At the r2SCAN+rVV10 level, the (001) surface of TaTe5 [Cmcm] (ending in Te over Te and TaTe) shows a direction-averaged surface stress (tensile positive) of 0.7 N/m.
At the r²SCAN level, the CuMg4O5(101) surface [No. 139] (terminated by a half-occupied layer of Cu, with O beneath) shows a direction-averaged surface stress (tensile positive) of 0.1 N/m.